Computed values

r2SCAN on r2SCAN+rVV10 geometries predicts that a free-standing (100) film of 6 cation layers cut from polar orthorhombic (Pca21) HfO2 (polar axis c, 1×2 cell, bare, doped with 1 La for Hf and 1 interstitial H per 51 Å² cell, dopants in the outermost cation layer) (remark: not checked against measurements; the doped film is only metastable) has a solution energy relative to hexagonal La₂O₃, H₂O and monoclinic HfO₂ of -2.113 eV per La and a vacuum-level offset of the doped film minus that of the undoped film (dopant-side face relative to the opposite face) of -1.12 eV.
LDA on r2SCAN+rVV10 geometries gives a Pca2_1 Hf₀.₅Zr₀.₅O₂ (001) slab in vacuum (6 cation layers) (polar axis c, Hf and Zr in alternate planes, 1×2 cell, with 2 × (OH⁻ added on the positive face and H⁺ added on the negative face), doped with 1 La for Hf and 1 interstitial H per 53 Å² cell, dopants in the middle layers) (remark: not checked against measurements; includes a lasting rearrangement of the host) a solution energy relative to hexagonal La₂O₃, H₂O and monoclinic HfO₂ of -0.479 eV per La.